orthorhombic Sc12Co5In [Immm] / DFT-r2SCAN / number of electrons in occupied 3d states per Sc atom 1.9 / E_F-referenced center of mass of the occupied Sc 3d partial DOS -1.39 eV / number of electrons in occupied 3d states per Co atom 8.0 / E_F-referenced center of mass of the occupied Co 3d partial DOS -1.87 eV / number of electrons in occupied 5s states per In atom 1.3 / E_F-referenced center of mass of the occupied In 5s partial DOS -5.75 eV
monoclinic K2Li2CeSe4 [C2/m] / r2SCAN+rVV10 / elastic constant C44 10.4 GPa / elastic constant C55 15.2 GPa / elastic constant C66 22.7 GPa / elastic constant C15 0.8 GPa / elastic constant C25 -1.1 GPa / elastic constant C35 1.7 GPa
Ba2Ag3AuGa4 [P-4m2] / DFT-r2SCAN / product of resistivity and electron mean free path along the least favourable axis 40.0 ×10⁻¹⁶ Ω m²
monoclinic YPuO5 [C2/c] / DFT-r2SCAN / electron DOS mass m_de 4.3 mₑ / electron effective density of states (Nc) at room temperature 2.2e+20 per cm³ / CB1–CB2 separation within the CBM spin channel 0.02 eV / valence-band hole effective mass 3.2 mₑ / hole DOS effective mass 7.0 mₑ / N_V (300 K) 4.6e+20 per cm³
orthorhombic Mg3NiPt2 [Cmmm] / DFT-r2SCAN / average volume per atom 14.9 Å³/atom
tetragonal BaRh4Sb2O12 [I4/m] / DFT-r2SCAN / average volume per atom 12.7 Å³/atom
tetragonal LaYMg2 [P4/mmm] / DFT-r2SCAN / ⟨V_Bader⟩(La) 32.5 Å³ / ⟨V_Bader⟩(Y) 24.6 Å³ / ⟨V_Bader⟩(Mg) 30.5 Å³
monoclinic MnNpBr5 [C2/c] / r2SCAN+U+rVV10 / N_V (300 K) 1.1e+20 per cm³ / splitting between the top valence band and the next same-spin band 0.10 eV / energy offset to the valence-band maximum of the other spin channel 1.95 eV
orthorhombic Fe2CoAl2B2 [Cmmm] / DFT-r2SCAN / shear modulus of elasticity 136 GPa / modulus of elasticity in tension 331 GPa / Poisson's coefficient ν 0.22 / density 5.94 g/cm^3 / hydrostatic bulk modulus 196 GPa / Ranganathan–Ostoja-Starzewski anisotropy index 0.12
hexagonal Mg6AuIn2 [P-62m] / DFT-r2SCAN / reflectance (λ = 450 nm) 79 % / reflectance (λ = 550 nm) 77 % / reflectance (λ = 633 nm) 78 % / reflectance (λ = 650 nm) 79 %
triclinic C12H10CdN6O3 [P-1] / r2SCAN+rVV10 / average net Bader charge per Cd atom 1.33 e / average net Bader charge per C atom 0.40 e / average net Bader charge per O atom -1.26 e / average net Bader charge per N atom -0.74 e / average net Bader charge per H atom 0.21 e
La2AuZn4Al3 [P-4m2] / DFT-r2SCAN / formation energy per atom -0.50 eV atom⁻¹
monoclinic TiO [Pm] / r2SCAN+U / 3d-projected local density of states at the Fermi level per eV per titanium atom 0.13 / 2p-projected local density of states at the Fermi level per eV per oxygen atom 0.014
monoclinic Ba3Pt4Ga2 [C2/m] / DFT-r2SCAN / CIE L* 73 / a* value 1 / yellowness (b*) 4 / CIELAB chroma 4
LaY5Mg6 [Cmmm] / DFT-r2SCAN / saturation magnetization 0.006 T / spin polarisation P(E_F) -1 %
Co2Ni [P-3m1] / DFT-r2SCAN / log-log slope of magnetic moment versus volume 0.47 / hydrostatic bulk modulus 225 GPa
tetragonal Co2AlB2 [P4/mbm] / DFT-r2SCAN / magnetic moment 0.00 μB per atom
RbCuNpSe3 [Cmcm] / r2SCAN+rVV10 / E above hull 0.0 meV/atom / cohesive energy per atom 4.36 eV atom⁻¹ / density 6.36 g/cm^3 / formation energy per atom including spin-orbit coupling -1.359 eV atom⁻¹
Cu2AgZn2Al2 [C2/m] / DFT-r2SCAN / average volume per atom 14.0 Å³/atom
CaSiN2 [Pbca] / DFT-HSE06 / computed bandgap energy 4.75 eV [experiment: optical gap 4.16 eV (orthorhombic, approximate value, diffuse reflection spectrum)]
tetragonal CsK2TaTe4 [I-42m] / r2SCAN+rVV10 / hole effective mass in the ab plane 0.90 mₑ / hole effective mass along c 0.78 mₑ
monoclinic Tl4Sn5Sb8Se24 [C2/m] / r2SCAN+rVV10 / electronic density of states at the Fermi level N(E_F) 0.087 per eV per atom
orthorhombic ScAl [Pbcm] / DFT-r2SCAN / average volume per atom 19.9 Å³/atom
tetragonal Ba2In2O5 [I-42m] / DFT-r2SCAN / hole effective mass in the ab plane 1.7 mₑ / hole effective mass along c 3.7 mₑ